Computed values

La$_{2}$MgSn$_{9}$ (space group P4/mmm), neutral vacant tin site (site 3 of 4), 24-atom host supercell by r2SCAN -> average outward relaxation of the first-neighbor shell around the defect -0.021 angstrom, maximum host-atom displacement Δr$_{max}$ 0.114 angstrom
Y6AuAg5 (space group P2/m), Zn substituting for Au, 1 in 4 by HISS -> N(E) within ~0.4 eV of E$_{F}$ 0.523 states/eV per atom
S$_{4}$Ta$_{3}$(0001) slab (space group P6$_{3}$/m), thickness t = 5.0 Å by PBEsol -> surface formation energy 1.23 J/m2
YbNi$_{2}$B$_{2}$C (ytterbium nickel borocarbide) (space group I4/mmm), (100) slab, thickness t = 5.2 Å by r2SCAN -> mean nearest-neighbour (NN) spacing 1.819 angstrom, slab thickness d between the centres of the outermost atoms 3.716 angstrom, minimum distance between any two atoms 1.442 angstrom
SnSe (tin selenide) (space group P2$_{1}$/m) by rev-vdW-DF2 -> a 4.267 angstrom, lattice parameter b 4.267 angstrom, length of lattice vector c 6.246 angstrom, mass per unit volume 6.139 g cm⁻³, mean nearest-neighbour (NN) spacing 2.737 angstrom, Se–neighbour distance averaged over the 5 closest atoms 2.967 angstrom; vs lab value: SnSe (Pnma): density = 6.18 g/cm³ (theoretical (fully dense) density)
La2Ru2SnSi (space group P4mm) by r2SCAN -> N(E) within ~0.4 eV of E$_{F}$ 0.686 states/eV per atom, Voigt–Reuss–Hill shear modulus 34.54 GPa, Young's modulus (Voigt–Reuss–Hill average) 89.21 GPa, elastic stiffness constant C$_{11}$ 154.7 GPa, elastic stiffness constant C$_{12}$ 67.53 GPa, elastic stiffness constant C$_{13}$ 37.95 GPa
MgZn2Se3 (space group I-4m2), (100) surface, 10.1 Å film by r2SCAN+D3(BJ) -> ionisation energy 6.08 eV
S$_{3}$Sr$_{4}$Te (space group Pm$\bar{3}$m) by GLLB-SC -> directionally averaged hole effective mass (harmonic mean) 0.509 m₀
Hf2PtSe4Te2 (space group Cm) by HSE06+D3 -> theoretical VBM–CBM gap 0.76 eV
Fe$_{5}$GeNi$_{6}$, (001)-oriented film, around 10 Å in thickness, indices relative to the ordered structure's axes, outermost Fe exchanged for Co by r2SCAN -> N(E) within ~0.2 eV of E$_{F}$ 0.588 states/eV per atom, near-E$_{F}$ spin polarization -53.19 %, highest spin moment of any atom 3.006 μB
YTaGe (space group P4/nmm), (100) surface, 8.0 Å film by r2SCAN -> vacuum work function 3.78 eV
laitakarite (Bi$_{4}$Se$_{3}$) (space group R$\bar{3}$m), carbon at the selenium position (3-fold site), 1 of 12 replaced by r2SCAN+D3(BJ) -> a 4.194 angstrom, length of lattice vector c 41.11 angstrom, average nearest-neighbor distance at the 3-coordinate dopant site 2.285 angstrom, atomic volume change ΔΩ/Ω$_{0}$ -2.546 %